Computed values

formula  case  functional  remark  average reaction energy from zero to this coverage [eV]
initially clean amorphous HfO2 with 0.8 O atoms per nm² each replaced by 2 F  reaction O(surface) + 2 HF(g) → 2 F(surface) + H2O(g), 1.20 nm² cell  r2SCAN+rVV10  not checked against measurements; one patch of a glass that a learned potential made  -3.09
O-covered Cu(110) at a coverage of 16.7 O atoms/nm², starting from the clean surface  reaction O(g) → O(surface), 0.72 nm² cell  RPBE//r2SCAN+rVV10  r2SCAN+rVV10 missed its lab check; a rebuilt layer, which a real surface needn't reach; r2SCAN+rVV10's magnetism here may be an artefact  -3.89